DFT results

Ti2Pd2SnGe (Pm) by r2SCAN shifted to the HSE06 gap -> calculated excess of the optical onset over the energy gap 0.62 eV, direct-transition absorption onset at α = 10 × 10⁴ cm⁻¹ 1.61 eV, direct absorption coefficient at 589 nm 77 per μm, maximum theoretical PV efficiency for a 0.5-micrometer-thick absorber (direct absorption only) 16.4 %
Cs₃PrEr₂Te₆ (C2/m) by r2SCAN+rVV10 shifted to the HSE06 gap (remark: 4f levels left out) -> calculated excess of the optical onset over the energy gap 0.84 eV, direct-transition absorption onset at α = 10 × 10⁴ cm⁻¹ 2.84 eV, direct absorption coefficient at 589 nm 0.00 per μm, maximum theoretical PV efficiency for a 0.5-micrometer-thick absorber (direct absorption only) 5.7 %
Y₂S₃ (C2/m) by r2SCAN+rVV10 shifted to the HSE06 gap -> calculated excess of the optical onset over the energy gap 0.77 eV, direct-transition absorption onset at α = 10 × 10⁴ cm⁻¹ 3.47 eV, direct absorption coefficient at 589 nm 0.00 per μm, maximum theoretical PV efficiency for a 0.5-micrometer-thick absorber (direct absorption only) 2.0 %
Ba₂AsAt (R3̄m) by r2SCAN+rVV10 shifted to the HSE06 gap -> calculated excess of the optical onset over the energy gap 0.02 eV, direct-transition absorption onset at α = 10 × 10⁴ cm⁻¹ 2.52 eV, direct absorption coefficient at 589 nm 5.3 per μm, maximum theoretical PV efficiency for a 0.5-micrometer-thick absorber (direct absorption only) 24.7 %
Cs₂CaMgAs₂ (Ibam) by r2SCAN+rVV10 shifted to the HSE06 gap -> calculated excess of the optical onset over the energy gap 0.41 eV, direct-transition absorption onset at α = 10 × 10⁴ cm⁻¹ 2.90 eV, direct absorption coefficient at 589 nm 0.00 per μm, maximum theoretical PV efficiency for a 0.5-micrometer-thick absorber (direct absorption only) 11.2 %
W3MoSe6S2 (P3m1) by r2SCAN+rVV10 shifted to the HSE06 gap -> calculated excess of the optical onset over the energy gap 0.90 eV, direct-transition absorption onset at α = 10 × 10⁴ cm⁻¹ 2.14 eV, direct absorption coefficient at 589 nm 9.6 per μm, maximum theoretical PV efficiency for a 0.5-micrometer-thick absorber (direct absorption only) 11.4 %
Bi₂FeTiO₆ (Pm) by r2SCAN+U shifted to the HSE06 gap -> calculated excess of the optical onset over the energy gap 0.90 eV, direct-transition absorption onset at α = 10 × 10⁴ cm⁻¹ 3.97 eV, direct absorption coefficient at 589 nm 0.26 per μm, maximum theoretical PV efficiency for a 0.5-micrometer-thick absorber (direct absorption only) 10.3 %
Cs₂Li₂TiTe₄ (C222) by r2SCAN+rVV10 shifted to the HSE06 gap -> calculated excess of the optical onset over the energy gap 0.30 eV, direct-transition absorption onset at α = 10 × 10⁴ cm⁻¹ 2.68 eV, direct absorption coefficient at 589 nm 0.045 per μm, maximum theoretical PV efficiency for a 0.5-micrometer-thick absorber (direct absorption only) 14.5 %